Computed values

## NiIr (R3̄m)
r²SCAN results
imaginary part of the dielectric constant due to interband transitions at 0.5 eV: 111
imaginary part of the dielectric constant due to interband transitions at 0.75 eV: 85
imaginary part of the dielectric constant due to interband transitions at 1 eV: 62
imaginary part of the dielectric constant due to interband transitions at 1.25 eV: 45
imaginary part of the dielectric constant due to interband transitions at 1.5 eV: 36
imaginary part of the dielectric constant due to interband transitions at 2 eV: 27

## Ir2TaAl (P4/mmm)
r²SCAN results
imaginary part of the dielectric constant due to interband transitions at 0.5 eV: 12
imaginary part of the dielectric constant due to interband transitions at 0.75 eV: 6.9
imaginary part of the dielectric constant due to interband transitions at 1 eV: 2.7
imaginary part of the dielectric constant due to interband transitions at 1.25 eV: 2.5
imaginary part of the dielectric constant due to interband transitions at 1.5 eV: 4.8
imaginary part of the dielectric constant due to interband transitions at 2 eV: 17

## Au3In2Sn (P21/m)
r²SCAN results
imaginary part of the dielectric constant due to interband transitions at 0.5 eV: 164
imaginary part of the dielectric constant due to interband transitions at 0.75 eV: 96
imaginary part of the dielectric constant due to interband transitions at 1 eV: 56
imaginary part of the dielectric constant due to interband transitions at 1.25 eV: 36
imaginary part of the dielectric constant due to interband transitions at 1.5 eV: 27
imaginary part of the dielectric constant due to interband transitions at 2 eV: 16

## La₄AgAl (P2₁/m)
r²SCAN results
imaginary part of the dielectric constant due to interband transitions at 0.5 eV: 77
imaginary part of the dielectric constant due to interband transitions at 0.75 eV: 54
imaginary part of the dielectric constant due to interband transitions at 1 eV: 44
imaginary part of the dielectric constant due to interband transitions at 1.25 eV: 37
imaginary part of the dielectric constant due to interband transitions at 1.5 eV: 30
imaginary part of the dielectric constant due to interband transitions at 2 eV: 22

## Au₆ZnSb (C2/m)
r²SCAN results
imaginary part of the dielectric constant due to interband transitions at 0.5 eV: 66
imaginary part of the dielectric constant due to interband transitions at 0.75 eV: 76
imaginary part of the dielectric constant due to interband transitions at 1 eV: 58
imaginary part of the dielectric constant due to interband transitions at 1.25 eV: 41
imaginary part of the dielectric constant due to interband transitions at 1.5 eV: 30
imaginary part of the dielectric constant due to interband transitions at 2 eV: 17

## Hf2ZrRu3 (P4/mmm)
r²SCAN results
imaginary part of the dielectric constant due to interband transitions at 0.5 eV: 24
imaginary part of the dielectric constant due to interband transitions at 0.75 eV: 37
imaginary part of the dielectric constant due to interband transitions at 1 eV: 26
imaginary part of the dielectric constant due to interband transitions at 1.25 eV: 24
imaginary part of the dielectric constant due to interband transitions at 1.5 eV: 22
imaginary part of the dielectric constant due to interband transitions at 2 eV: 23

## ScPdAu₆ (C2/m)
r²SCAN results
imaginary part of the dielectric constant due to interband transitions at 3 eV: 15
imaginary part of the dielectric constant due to interband transitions at 5 eV: 6.6

## Ca9In4N (I4/m)
r²SCAN results
imaginary part of the dielectric constant due to interband transitions at 3 eV: 6.4
imaginary part of the dielectric constant due to interband transitions at 5 eV: 3.9

## KIrIn₃ (Pm3̄m)
r²SCAN results
imaginary part of the dielectric constant due to interband transitions at 0.5 eV: 2.5
imaginary part of the dielectric constant due to interband transitions at 0.75 eV: 1.9
imaginary part of the dielectric constant due to interband transitions at 1 eV: 1.6
imaginary part of the dielectric constant due to interband transitions at 1.25 eV: 0.71
imaginary part of the dielectric constant due to interband transitions at 1.5 eV: 3.8
imaginary part of the dielectric constant due to interband transitions at 2 eV: 14

## Ta₃Cr (P4/mmm)
r²SCAN results
imaginary part of the dielectric constant due to interband transitions at 3 eV: 20
imaginary part of the dielectric constant due to interband transitions at 5 eV: 14

## Pt₈Ga₂Sn (C2/m)
r²SCAN results
imaginary part of the dielectric constant due to interband transitions at 3 eV: 12
imaginary part of the dielectric constant due to interband transitions at 5 eV: 7.4

## YNiRh₂ (R3̄m)
r²SCAN results
imaginary part of the dielectric constant due to interband transitions at 3 eV: 16
imaginary part of the dielectric constant due to interband transitions at 5 eV: 6.4

## CaPdPt₃B (P6/mmm)
r²SCAN results
imaginary part of the dielectric constant due to interband transitions at 0.5 eV: 74
imaginary part of the dielectric constant due to interband transitions at 0.75 eV: 52
imaginary part of the dielectric constant due to interband transitions at 1 eV: 38
imaginary part of the dielectric constant due to interband transitions at 1.25 eV: 31
imaginary part of the dielectric constant due to interband transitions at 1.5 eV: 26
imaginary part of the dielectric constant due to interband transitions at 2 eV: 19

## CaScGa₂Al₂ (P3̄m1)
r²SCAN results
imaginary part of the dielectric constant due to interband transitions at 3 eV: 14
imaginary part of the dielectric constant due to interband transitions at 5 eV: 6.4

## Mo₂Be₃B₂ (C2/m)
r²SCAN results
imaginary part of the dielectric constant due to interband transitions at 0.5 eV: 49
imaginary part of the dielectric constant due to interband transitions at 0.75 eV: 43
imaginary part of the dielectric constant due to interband transitions at 1 eV: 31
imaginary part of the dielectric constant due to interband transitions at 1.25 eV: 25
imaginary part of the dielectric constant due to interband transitions at 1.5 eV: 22
imaginary part of the dielectric constant due to interband transitions at 2 eV: 21

## Ti₇As₂S₂ (Imm2)
r²SCAN results
imaginary part of the dielectric constant due to interband transitions at 0.5 eV: 72
imaginary part of the dielectric constant due to interband transitions at 0.75 eV: 57
imaginary part of the dielectric constant due to interband transitions at 1 eV: 42
imaginary part of the dielectric constant due to interband transitions at 1.25 eV: 33
imaginary part of the dielectric constant due to interband transitions at 1.5 eV: 29
imaginary part of the dielectric constant due to interband transitions at 2 eV: 22

## KNa11 (P6/mmm)
r²SCAN results
imaginary part of the dielectric constant due to interband transitions at 0.5 eV: 11
imaginary part of the dielectric constant due to interband transitions at 0.75 eV: 2.8
imaginary part of the dielectric constant due to interband transitions at 1 eV: 1.3
imaginary part of the dielectric constant due to interband transitions at 1.25 eV: 0.74
imaginary part of the dielectric constant due to interband transitions at 1.5 eV: 0.31
imaginary part of the dielectric constant due to interband transitions at 2 eV: 0.14

## EuPd₂P₂ (I4/mmm)
r²SCAN results
imaginary part of the dielectric constant due to interband transitions at 3 eV: 8.1
imaginary part of the dielectric constant due to interband transitions at 5 eV: 7.4

## TiCu5Sn2 (P4/mmm)
r²SCAN results
imaginary part of the dielectric constant due to interband transitions at 3 eV: 15
imaginary part of the dielectric constant due to interband transitions at 5 eV: 8.1

## MoRhP (P6̄2m)
r²SCAN results
imaginary part of the dielectric constant due to interband transitions at 3 eV: 17
imaginary part of the dielectric constant due to interband transitions at 5 eV: 12

## Zr₂NiGe₂ (C2/m)
r²SCAN results
imaginary part of the dielectric constant due to interband transitions at 0.5 eV: 54
imaginary part of the dielectric constant due to interband transitions at 0.75 eV: 35
imaginary part of the dielectric constant due to interband transitions at 1 eV: 26
imaginary part of the dielectric constant due to interband transitions at 1.25 eV: 23
imaginary part of the dielectric constant due to interband transitions at 1.5 eV: 22
imaginary part of the dielectric constant due to interband transitions at 2 eV: 21

## GaSnGe₂ (I4̄2d)
r²SCAN results
imaginary part of the dielectric constant due to interband transitions at 0.5 eV: 6.8
imaginary part of the dielectric constant due to interband transitions at 0.75 eV: 3.2
imaginary part of the dielectric constant due to interband transitions at 1 eV: 5.2
imaginary part of the dielectric constant due to interband transitions at 1.25 eV: 7.7
imaginary part of the dielectric constant due to interband transitions at 1.5 eV: 8.3
imaginary part of the dielectric constant due to interband transitions at 2 eV: 6.4

## Ca₂IrZn (Amm2)
r²SCAN results
imaginary part of the dielectric constant due to interband transitions at 0.5 eV: 18
imaginary part of the dielectric constant due to interband transitions at 0.75 eV: 17
imaginary part of the dielectric constant due to interband transitions at 1 eV: 32
imaginary part of the dielectric constant due to interband transitions at 1.25 eV: 24
imaginary part of the dielectric constant due to interband transitions at 1.5 eV: 20
imaginary part of the dielectric constant due to interband transitions at 2 eV: 14

## Ca₅Ag₂Bi₅ (C2/m)
r²SCAN+rVV10 results
imaginary part of the dielectric constant due to interband transitions at 0.5 eV: 3.4
imaginary part of the dielectric constant due to interband transitions at 0.75 eV: 9.9
imaginary part of the dielectric constant due to interband transitions at 1 eV: 14
imaginary part of the dielectric constant due to interband transitions at 1.25 eV: 13
imaginary part of the dielectric constant due to interband transitions at 1.5 eV: 15
imaginary part of the dielectric constant due to interband transitions at 2 eV: 21

## Y₆C₂SeS₃ (C2/m)
r²SCAN results
imaginary part of the dielectric constant due to interband transitions at 3 eV: 4.6
imaginary part of the dielectric constant due to interband transitions at 5 eV: 6.7

## HfRh₂Pd (P4/mmm)
r²SCAN results
imaginary part of the dielectric constant due to interband transitions at 3 eV: 25
imaginary part of the dielectric constant due to interband transitions at 5 eV: 10

## ScPtZn (Cmcm)
r²SCAN results
imaginary part of the dielectric constant due to interband transitions at 3 eV: 12
imaginary part of the dielectric constant due to interband transitions at 5 eV: 9.2

## Nb₂MoRu₅B₂ (P4/mbm)
r²SCAN results
imaginary part of the dielectric constant due to interband transitions at 0.5 eV: 4.7
imaginary part of the dielectric constant due to interband transitions at 0.75 eV: 6.1
imaginary part of the dielectric constant due to interband transitions at 1 eV: 17
imaginary part of the dielectric constant due to interband transitions at 1.25 eV: 27
imaginary part of the dielectric constant due to interband transitions at 1.5 eV: 31
imaginary part of the dielectric constant due to interband transitions at 2 eV: 33

## FeCoB (Fmmm)
r²SCAN results
imaginary part of the dielectric constant due to interband transitions at 3 eV: 19
imaginary part of the dielectric constant due to interband transitions at 5 eV: 8.5

## Hf₂NbPt (P4/mmm)
r²SCAN results
imaginary part of the dielectric constant due to interband transitions at 0.5 eV: 66
imaginary part of the dielectric constant due to interband transitions at 0.75 eV: 58
imaginary part of the dielectric constant due to interband transitions at 1 eV: 37
imaginary part of the dielectric constant due to interband transitions at 1.25 eV: 30
imaginary part of the dielectric constant due to interband transitions at 1.5 eV: 27
imaginary part of the dielectric constant due to interband transitions at 2 eV: 21

## LaRh₂SnP (P4/nmm)
r²SCAN results
imaginary part of the dielectric constant due to interband transitions at 3 eV: 10
imaginary part of the dielectric constant due to interband transitions at 5 eV: 7.6

## TbAl₄ (Imma)
r²SCAN results
imaginary part of the dielectric constant due to interband transitions at 0.5 eV: 82
imaginary part of the dielectric constant due to interband transitions at 0.75 eV: 62
imaginary part of the dielectric constant due to interband transitions at 1 eV: 50
imaginary part of the dielectric constant due to interband transitions at 1.25 eV: 44
imaginary part of the dielectric constant due to interband transitions at 1.5 eV: 41
imaginary part of the dielectric constant due to interband transitions at 2 eV: 37